DFT results

## unsupported (100) nanosheet comprising 2 cationic layers of orthorhombic Pca21-ZrO2, polar axis c, with 2 × (O replaced by 2 F) on each face per 26 Å² cell
HSE06 on r²SCAN+rVV10 geometries results
remark: not checked against measurements
surface energy (mean of both faces, relative to the crystal and free HF and H2O at 0 K): -1.11 J/m2
energy relative to the bulk monoclinic (P21/c) phase and free HF and H2O at 0 K: -825.9 meV per cation
energy of the crystal that it was cut from relative to the bulk monoclinic (P21/c) phase: 62.7 meV per cation
magnitude of the difference between its faces' vacuum levels: 0.00 eV

## unsupported (010) nanosheet comprising 8 cationic layers of orthorhombic Pca21-Hf0.5Zr0.5O2, polar axis c, Hf and Zr in alternate planes, with 2 H2O taken up on each face per 27 Å² cell
r²SCAN on r²SCAN+rVV10 geometries results
remark: the same calculation in r2SCAN+rVV10 missed its lab check
surface energy (mean of both faces, relative to the crystal and free H2O at 0 K): -0.14 J/m2
energy change from the bare film (per H2O taken up, negative if favorable): -1.741 eV

## unsupported 8-cation-layer HfO2 (110) slab cleaved from the monoclinic P21/c phase, with 3 NH3 taken up on each face per 38 Å² cell
LDA on r²SCAN+rVV10 geometries results
remark: not checked against measurements
surface energy (mean of both faces, relative to the crystal and free NH3 at 0 K): 0.01 J/m2
energy relative to the bulk monoclinic (P21/c) phase and free NH3 at 0 K: 3.5 meV per cation
energy change from the bare film (per NH3 taken up, negative if favorable): -1.345 eV

## substrate-free ultrathin film of anatase-type TiO2 (parent space group I41/amd, (001) orientation, 6 cation layers), 2×2 cell, with 3 HCl taken up on each face per 57 Å² cell
LDA on r²SCAN+rVV10 geometries results
remark: not checked against measurements
surface energy (mean of both faces, relative to the crystal and free HCl at 0 K): -0.07 J/m2
energy change from the bare film (per HCl taken up, negative if favorable): -1.651 eV

## (210)-oriented nickel monoaluminide surface (space group Pm-3m), outer planes as cut: Ni/Al/Ni/Al at depths of 0.0/0.6/1.3/1.9 Å
rev-vdW-DF2 results
remark: not checked against measurements
surface energy (at mid-range chemical potentials): 2.37 J/m2
surface energy (Al-poor limit): 2.25 J/m2
surface energy (Al-rich limit): 2.48 J/m2